DFT results

compound & space group & system & method & remark & result \\
\hline
Co5 Mo1 & Cmmm & with the lattice vectors of MoPd$_{5}$ & BLYP & doubtful & DOS near E$_{F}$ (about ±0.2 eV) 1.726 states/eV per atom; spin polarization P close to the Fermi level -52.61 %; max. atomic spin moment m$_{s}$ 1.568 μ_B \\
Cr1 Ga1 O8 V2 & C2/m & - & SevenNet-l3i5 (machine-learned potential) & - & lowest q = 0 optical phonon frequency ν$_{opt}$ (minus sign if imaginary) 141.7 cm^-1 \\